We ran ωB97M-V/SMD//B3LYP-D4 with no outer waters on aqueous [Hf(C2O4)(OH)3(H2O)]⁻ (distorted octahedral, singlet, ligand bound by 2 carboxyl O; ligand, in any protonation state: oxalate) and found that its smallest Wiberg bond index for carboxy O atoms bound to Hf is 0.42, its WBI_max for Hf–O(carboxyl) is 0.43, its smallest Hf–O(hydroxide) Wiberg bond index (WBI) is 0.82, its maximum hafnium–hydroxide bond order (Wiberg) is 0.84 and its Hf–O(water) Wiberg bond order is 0.28.